Within HSE06 on r2SCAN geometries, AlN (P63mc) with Te on 6.25% of the N sites (3.0×10²¹ cm⁻³) (periodic array of neutral dopants, at the undoped r2SCAN lattice, no spin-orbit coupling) (remark: not checked against measurements; the structure may be peculiar to so small a cell) is found to have a computed mean energy of the minority-spin Te p level in the gap (above the valence band edge) of 1.04 eV, a computed bottom of the minority-spin Te p level in the gap (above the valence band edge) of 1.03 eV, a computed top of the minority-spin Te p level in the gap (above the valence band edge) of 1.05 eV, a filling of the minority-spin Te p level in the gap of 100 % and a share on Te of the minority-spin Te p level in the gap of 49 %.